{"compound": "Fe6AlGaSi4", "space_group": "I4/mmm", "system": "+1.5% uniaxial strain along [001]", "method": "rSCAN", "DOS within ~0.4 eV of EF [states/eV per atom]": 0.572}
{"compound": "ordered BaLaIn₀.₅Ga₁.₅Al₂", "space_group": "I4mm, no. 107", "method": "DFT-PBEsol", "DOS within ~0.4 eV of EF [states/eV per atom]": 0.728, "polycrystalline shear modulus in the Voigt-Reuss-Hill approximation [GPa]": 21.57, "Young's modulus E in the Hill approximation [GPa]": 53.42, "single-crystal elastic constant C11 [GPa]": 86.15, "single-crystal elastic constant C12 [GPa]": 5.25, "single-crystal elastic constant C13 [GPa]": 23.44}
{"compound": "Ba₃FeBi₂O₉", "space_group": "P3̄m1, no. 164", "system": "+4.5% shear, axes [112̄0] and [11̄00]", "method": "r2SCAN+rVV10", "DOS within ~0.4 eV of EF [states/eV per atom]": 0.085, "near-EF spin polarization [%]": -19.12, "maximum site-projected spin moment [μB]": 3.842}
{"compound": "TaNb₂N₃", "space_group": "P31m, no. 157", "system": "same cell size and shape as TaW₂N₃", "method": "DFT-PBEsol", "DOS within ~0.4 eV of EF [states/eV per atom]": 0.350}
{"compound": "ordered Y₃Al₀.₅Ga₀.₅Se₂", "space_group": "C2/m, no. 12", "method": "LAK", "DOS within ~0.4 eV of EF [states/eV per atom]": 0.226}
{"compound": "SrNiRuGe₂", "space_group": "F222, no. 22", "method": "DFT (LDA)", "DOS within ~0.4 eV of EF [states/eV per atom]": 0.460}
{"compound": "Ta3Nb3Ru2", "space_group": "I4mm", "method": "DFT (r2SCAN)", "DOS within ~0.4 eV of EF [states/eV per atom]": 0.575, "Γ-point frequency of the computational cell's topmost phonon branch [cm-1]": 239.7, "ΔH_mix relative to Ta₃Ru (P4/mmm) and Nb₃Ru (P4/mmm) [meV/atom]": 11.17}
{"compound": "TaNb₂Au₆Al₃", "space_group": "Cmmm, no. 65", "method": "hybrid DFT (HSE06)", "DOS within ~0.4 eV of EF [states/eV per atom]": 0.390}